r2SCAN run on Pd9PtAg2 (space group P4/mmm) finished: site-resolved magnetic moment (Pt) = 0.41 μB
r2SCAN run on Ag5PdF8 (space group I-4) finished: site-resolved magnetic moment (Pd) = 0.07 μB
r2SCAN run on CaLa₂Ga₂ (space group P4/mbm) finished: site-resolved magnetic moment (Ca) = 0.10 μB, site-resolved magnetic moment (La) = 0.12 μB
r2SCAN run on FeNiPt (space group Cc) finished: site-resolved magnetic moment (Fe) = 3.25 μB, site-resolved magnetic moment (Ni) = 0.74 μB, site-resolved magnetic moment (Pt) = 0.36 μB
r²SCAN+U run on Cu₂RhF₆ (space group Pnnm) finished: site-resolved magnetic moment (Cu) = 0.44 μB, site-resolved magnetic moment (Rh) = -0.04 μB
r²SCAN+U run on Ce₂Hf₂O₇ (space group Fd-3m) finished: site-resolved magnetic moment (Ce) = 0.93 μB
r²SCAN+U run on Ac₃CuMn₂O₉ (space group P-3m1) finished: site-resolved magnetic moment (Cu) = -0.62 μB, site-resolved magnetic moment (Mn) = 3.02 μB
r2SCAN run on CrMnNi14 (space group P4/mmm) finished: site-resolved magnetic moment (Cr) = 2.64 μB, site-resolved magnetic moment (Mn) = 3.60 μB